Computed values

rhombohedral Mo2W5 intermetallic in R-3m, fixed Ti2W5 cell
functional: r2SCAN meta-GGA
DOS within ~0.2 eV of EF: 0.445 states/eV per atom

tetragonal La2InGa intermetallic in P4/mmm
functional: rev-vdW-DF2
DOS within ~0.2 eV of EF: 0.653 states/eV per atom
average electron speed at the Fermi level: 3.120 10⁵ m/s

trigonal VTiCSi in P-3m1
functional: DFT (PBEsol)
DOS within ~0.2 eV of EF: 0.407 states/eV per atom
Hill-averaged shear modulus GH: 136.5 GPa
aggregate Young's modulus Y (VRH): 332.7 GPa
elastic stiffness coefficient c11: 337.4 GPa
elastic stiffness coefficient c12: 96.00 GPa
elastic stiffness coefficient c13: 138.4 GPa

tetragonal gadolinium copper manganese germanide (GdCuMnGe2) in I-4m2
functional: N12
DOS within ~0.2 eV of EF: 0.833 states/eV per atom
DOS spin polarization near EF: -43.48 %
largest on-site spin moment: 6.706 μ_B

LaY2HfO in P4/mmm
functional: SCAN
DOS within ~0.2 eV of EF: 0.996 states/eV per atom

orthorhombic CuAl7 intermetallic in Fmmm, fixed AgAl7 cell
functional: r2SCAN meta-GGA
DOS within ~0.2 eV of EF: 0.336 states/eV per atom

rhombohedral magnesium scandium carbide (MgSc2C) in R-3m
functional: r2SCAN meta-GGA
DOS within ~0.2 eV of EF: 0.658 states/eV per atom
average electron speed at the Fermi level: 2.745 10⁵ m/s
unscreened plasma energy averaged over polarisation directions: 3.113 eV
basal-plane Drude plasma energy ħω_p: 3.761 eV
c-axis unscreened plasma energy: 0.882 eV
direction-averaged resistivity scaling figure of merit (ρ0λ): 19.33 10⁻¹⁶ Ω m²

D019 InNi3, (11-20)-plane biaxial strain: +3%
functional: HISS
remark: doubtful: the cell isn't fully relaxed
DOS within ~0.2 eV of EF: 0.316 states/eV per atom
DOS spin polarization near EF: -6.73 %
largest on-site spin moment: 0.962 μ_B
E_strain: 44.95 meV/atom
mean in-plane stress σ∥ (positive = tensile): 5.977 GPa

tetragonal TiPd2Cd intermetallic in P4/mmm
functional: r²SCAN+D3(BJ)-ATM
DOS within ~0.2 eV of EF: 0.724 states/eV per atom
average electron speed at the Fermi level: 3.634 10⁵ m/s

rhombohedral NbMo4 intermetallic in R-3m
functional: DFT-LDA
DOS within ~0.2 eV of EF: 0.521 states/eV per atom

HgGaS2 in I4/mcm, on the lattice of InGaS2
functional: mBEEF
DOS within ~0.2 eV of EF: 0.319 states/eV per atom

orthorhombic Zr5Cd intermetallic in Cmmm
functional: LDA (VWN)
remark: doubtful: the average over energy may be far from the value at the Fermi level itself, and can even change the other way
DOS within ~0.2 eV of EF: 1.200 states/eV per atom